Calculated properties

SiO₂ on (001)-oriented Si (structure model 3), Si dangling bond (backed by three Si, a model of the Pb1 centre) near the interface, 1.0 Å into the Si from interface 1, total charge 0, reaction: Si-H → H in one of that atom's back bonds / r²SCAN + transition-state theory with a kT/h prefactor (remark: one path at one site in one model; the same calculation in HSE06 missed its lab check) / log10 of the zero-point-corrected forward rate per second (at 125 °C): -11.0 / log10 of the zero-point-corrected forward rate per second (at 400 °C): -1.0
InGaZnO4 (space group P2/m), Os on Ga's site, Ga and Zn ordered in rows, charge 0, spin 3/2, about Cs symmetry, nucleus: Ga with 5 O at 1.92 to 2.00 Å, 3.19 Å from the atom with the most spin / PBEsol on HSE06 geometries / quadrupole coupling eQVzz/h of ⁶⁹Ga: 14.9 MHz / net spin on the atom (in its Voronoi cell): -0.004 electrons
Ba- and Nb-codoped o-Hf₀.₅Zr₀.₅O₂ (Pca2₁), Ba at 6.25% and Nb at 12.5% of the cation sublattice, stress-free, one quasi-random Hf13Zr13Nb4Ba2O64 cell / r²SCAN+rVV10 / effective coordination number of Nb: 6.3 / mean bond length of Nb: 2.040 Å / effective coordination number of Hf: 6.6 / mean bond length of Hf: 2.132 Å / effective coordination number of Zr: 6.6 / mean bond length of Zr: 2.145 Å
antiferrodistortive STO, substitutional Hg on the Ti site, net spin 0 μB at charge 0 and 1 μB at charge -1, in a metastable form at charge 0 / r2SCAN (remark: one charge is never the lowest (negative U); depends on the cell's size; may include a distortion of the host itself) / mass-weighted displacement ΔQ between the charge states (0/-1): 2.01 amu^½ Å / largest displacement of an atom between the charge states (0/-1): 0.16 Å
otherwise clean Ge(001)-2×1, reaction SiH2Cl* → SiHCl* + H* (decomposition of an adsorbed fragment; the group's H moves to a surface Ge atom that is two bonds from its site, and its Si atom bonds to a surface Ge atom that is two bonds from its site) at the two atoms of one dimer (Ge-SiH2Cl and Sn-Cl), 2.56 nm² cell / HSE06-D3(BJ)//r²SCAN+rVV10 (remark: not checked against measurements; the reference surface relaxed to a lower form) / reaction energy (to the product, at the best site found): -0.06 eV
reaction Al(N(CH3)2)3* → Al(N(CH3)2)2* + N(CH3)2* on Al-terminated RuAl(100) precovered with 1.9 acac per nm², 1.61 nm² cell, acac: acetylacetonate / harmonic transition-state theory on optB88-vdW//rev-vdW-DF2 (remark: the same calculation in rev-vdW-DF2 missed its lab check on clean surfaces' barriers; the barrier may be far too high, as the path may not begin at the reactant's lowest pose; the layer rearranges into a higher form than its reference, and a lower one may exist; may be too fast, as any rise to the separated fragments isn't counted) / log10 of the forward rate constant in s⁻¹ (200 °C): 3.2 / log10 of the forward rate constant in s⁻¹ (300 °C): 5.1 / log10 of the forward rate constant in s⁻¹ (400 °C): 6.4 / log10 of the reaction probability per collision from the gas (300 °C, if the layer doesn't block it): 0.0
bare β-Si3N4(0001), etch step *Si + *NH2 + HBr(g) → *Si-Br + NH3(g) (HBr turning NH2 into NH3; once the site has reacted with 2 HBr), 1.50 nm² cell / HSE06-D3(BJ)//r²SCAN+rVV10 (remark: not checked against measurements; the surface is metastable, as it has a lower form) / activation barrier (from the adsorbed state): 0.69 eV / transition-state energy (relative to the separated reactants): -0.26 eV / reverse barrier (from the adsorbed products): 2.10 eV
cubic NbC (niobium monocarbide) (space group Fm-3m), vacancy-mediated Sc diffusion, on Nb's site, paired with a vacancy of Nb / r2SCAN (remark: not checked against measurements; activation energies built on it missed their lab check) / migration barrier (in all three dimensions): 5.05 eV / top of the highest hop in which the guest moves (above the lowest guest-vacancy pair): 4.38 eV
subsurface interstitial Cl under the Si-terminated hexagonal MoSi2(10-11) surface, 1.4 Cl atoms/nm², most stable site up to 2.15 Å deep / rev-vdW-DF2 (remark: metastable, as a structure with a displaced host atom lies over 1 eV lower) / height of Cl above the clean surface's top atoms: -2.84 Å / distance from Cl to the nearest Si: 2.17 Å / distance from Cl to the nearest Mo: 2.29 Å / Bader charge of Cl: -0.98 e
Se segregant at the N-terminated Cu(111)/TiN(111) coincidence interface, one solute atom per 0.66 nm², matched at 4:3 surface cells, rotated by 30°, TiN strained by -2.4% and -2.4% / RPBE (remark: not checked against measurements; an idealized interface, with no sites tried inside the TiN) / segregation energy from a substitutional site in bulk Cu (negative if bound) (most stable site): 0.12 eV
I-doped β-Ga₂O₃ (C2/m, 5.56% of O sites substituted, 3.2×10²¹ cm⁻³), periodic array of neutral dopants, site beside 3 Ga (1 of them tetrahedral), at the undoped r2SCAN lattice, no spin-orbit coupling / LAK on r²SCAN geometries (remark: the same calculation in HSE06 missed its lab check) / calculated change in the band gap (undoped host with as many electrons in jellium): -0.023 eV / rise of the absorption edge (undoped host with as many electrons in jellium): 1.880 eV / optical effective mass (undoped host with as many electrons in jellium): 0.585 m_e / unscreened plasma energy (undoped host with as many electrons in jellium): 2.73 eV
a shorted capacitor of wurtzite Al0.67Sc0.33N (0001) between Mo(110) electrodes, 8 cation planes thick, ordered alloy with zigzag chains of the rarer cation, bcc Mo strained to fit the film, abrupt single-domain model, with Sc in place of all the outermost cations at its top interface, polarized toward the top interface, at the interface that the polarization points away from / r²SCAN+rVV10 (remark: not checked against measurements) / areal density of contacts from the film's Sc to the electrode's Mo: 15.7 per nm² / shortest length of contacts from the film's Sc to the electrode's Mo: 2.75 Å / mean length of contacts from the film's Sc to the electrode's Mo: 3.29 Å
fluorinated rutile SnO₂(110) surface with F coverage of 9.3 nm⁻², ligand transfer F* + AlCl(CH3)2 → Cl* + AlF(CH3)2, which hands Cl to a top Sn atom (originally bonded to 5 O and 1 F), 1.29 nm² cell / rev-vdW-DF2//r²SCAN+rVV10 (remark: r2SCAN+rVV10 missed its lab check on barriers; a barrierless path may exist; a higher saddle may lie on the way; a lower path may exist; its electronic state is in doubt; other bonds change too; sensitive to the slab's thickness; the path was followed in a higher electronic state; the products lie above the transition state; the saddle covers only part of the step) / overall barrier (largest rise from any state to a later one, desorption included): 1.96 eV
4H-silicon carbide (space group P6₃mc), complex formed by substitutional P on the C site and substitutional Mg on the Si site, in its lowest form at each charge / HSE06 (remark: not checked against measurements) / change in formation energy at a hydrostatic volume change of -1.5% (charge 0): 384 meV / change in formation energy at a hydrostatic volume change of +1.5% (charge 0): -378 meV / change in formation energy at -2% biaxial strain in the (001) plane (charge 0): 1079 meV / change in formation energy at +2% biaxial strain in the (001) plane (charge 0): -1081 meV / change in formation energy at -1% strain under uniaxial stress along [100] in the most favourable orientation (charge 0): 192 meV / change in formation energy at +1% strain under uniaxial stress along [100] in the most favourable orientation (charge 0): -243 meV
wurtzite AlN (space group P63mc), Li on Al's site next to Sc on Al's site, charge 0, spin 1, about Cs symmetry, nucleus: Li with 4 N at 1.91 to 2.16 Å, part of the defect, 2.15 Å from the atom with the most spin / PBEsol on HSE06 geometries / isotropic ⁷Li hyperfine coupling a: -5.83 MHz / axial ⁷Li hyperfine coupling b (A∥ = a + 2b): -0.96 MHz / quadrupole coupling eQVzz/h of ⁷Li: 0.25 MHz / net spin on the atom (in its Voronoi cell): 0.059 electrons
solution-phase reaction SiH₃(CH₃) + H₂O → SiH₂(OH)(CH₃) + H₂ (solvent: water), undissociated molecules at 1 mol/L in pure water, no explicit solvent / r²SCAN-D4/SMD//B3LYP-D4 (remark: checked against only a few measurements) / Gibbs energy of reaction at 25 °C: -70.1 kJ/mol